First-principles data

## Cu₄Ni₅Co (P4/mmm)
SOGGA results
magnetic moment per atom: 0.30 Bohr magnetons per atom

## VS (P63mc), spins parallel
WC results
magnetic moment per atom: 1.20 Bohr magnetons per atom

## IrUSi₂ (Immm)
DFT-LDA results
magnetic moment per atom: 0.33 Bohr magnetons per atom

## MgPdPtPr (P6₃mc)
DFT (PBEsol) results
magnetic moment per atom: 0.53 Bohr magnetons per atom

## Ni₂NpSi₂ (I4/mmm)
r2SCAN meta-GGA results
remark: not the ground state
magnetic moment per atom: 0.79 Bohr magnetons per atom

## Pt₆IrFe (I4/mmm), +2% (001) biaxial strain
r²SCAN+SOC results
magnetic moment per atom: 0.60 Bohr magnetons per atom

## PbSnFe (Ima2)
r2SCAN meta-GGA results
magnetic moment per atom: 0.74 Bohr magnetons per atom

## Fe₁₃Ge₃ (Pm-3m), uniaxial strain ∥ [111]: +1.5%
HSE06 hybrid DFT results
magnetic moment per atom: 2.35 Bohr magnetons per atom

## NiCu (Pm-3m), on the lattice of IrCu
HSE06 hybrid DFT results
magnetic moment per atom: 0.39 Bohr magnetons per atom

## MnMgRb₂F₆ (P4/mmm), +0.5% (001) biaxial strain
DFT (PBEsol) results
remark: not the ground state
magnetic moment per atom: 0.50 Bohr magnetons per atom

## ordered Mo₀.₅W₀.₅AlCo₂ (Amm2), using the MoWIr₂Co₄ cell parameters
DFT (PBEsol) results
magnetic moment per atom: 0.10 Bohr magnetons per atom

## GdAgO2 (P63/mmc)
r²SCAN+SOC results
magnetic moment per atom: 1.74 Bohr magnetons per atom